Computed values

With DFT-PBEsol, we obtain for Cs2PtH3F3 [Fmm2] a calculated band-gap energy of 2.51 eV. Calculations on a free-standing 2D crystal of SnTiS₂TeSe with r2SCAN+D3(BJ)-ATM yield a calculated band-gap energy of 0.00 eV.